First-principles data

LiZrPd6 (space group P4/mmm) | DFT (r2SCAN) | bulk modulus K: 150 GPa
SrCa15Cu16O32 (space group I4/mmm) | r²SCAN+U | theoretical density: 4.88 g/cm^3 | formation energy ΔE_cp relative to the most competing phases: 14 meV/atom
TaPdTe5 (space group Cmcm) | r²SCAN+rVV10 | barrier height for layer gliding: 3.14 meV Å⁻² | sliding barrier ΔE_slide (larger value if there are two inequivalent gaps): 3.14 meV Å⁻²
Cu2GaAlTe4 (space group I-4) | r²SCAN+rVV10 (remark: no self-trapped carrier was found) | self-trapped hole (STH) binding energy: 0.00 eV